Calculated properties

We ran DFT-PBEsol on the iron cobalt silicide FeCoSi2 (P21, #4) and found that its rigidity modulus is 138 GPa and its Young's modulus E is 346 GPa.
When Cu16MnFe8Si7Se32 (C2, #5) is calculated with DFT-r2SCAN (remark: the magnetic order is undecided), the largest atom-resolved magnetic moment is 3.96 μ_B, the saturation magnetization is 0.00 T, the abs(P(EF)) is 0.00 % and the energy of the lowest non-ferromagnetic order relative to the ferromagnetic state is -26 meV per magnetic atom.
We ran DFT-r2SCAN on Ra2Y2O5 (Pbam) and found that its calculated energy band gap is 3.19 eV.
We ran B3LYP on Ca3CuZr4(AsO4)8 (Fmm2) and found that its V/N is 12.4 Å3/atom.
We ran DFT-r2SCAN on a dilute Cu solute in Sc3Si5 (P-62m) and found that its solution energy of Cu is -0.44 eV, its copper solution energy E_sol at saturation is 0.05 eV and its relaxation volume of the Cu solute is 2.7 Å^3.
When intermetallic NaGdGa4 (P-6m2, #187) is calculated with DFT-r2SCAN, the magnetic moment is 0.00 μB per atom.
When Mg3BN3 (P63/mmc) is calculated with PBE0, the magnetic moment is 0.00 μB per atom.
We ran DFT-r2SCAN on the (21-31) surface of SrPd5 (P6/mmm) and found that its surface formation energy is 1.42 J/m².